Within r2SCAN molecular dynamics, the recoil ejection of HfS from the surface of reconstructed bare monoclinic HfO2(001) with O then replaced by S at 8.5 per nm² (kick along the outward normal to the group HfS as a whole with ligands that it shared with its neighbours, which has 2 Hf-O, 3 Hf-S and 1 S-Hf bonds to the surface and whose Hf lies 1.38 Å below the highest atom, 1.06 nm² cell at 0 K, one trajectory after a recoil of 15.58 eV) is found to have a potential energy gained by the system at time 14.91 fs of 1.67 eV, a potential energy gained by the system at time 30.39 fs of 3.05 eV, a potential energy gained by the system at time 47 fs of 4.45 eV, a potential energy gained by the system at time 61.85 fs of 5.75 eV, a potential energy gained by the system at time 82.85 fs of 7.10 eV and a potential energy gained by the system at time 103.84 fs of 8.12 eV.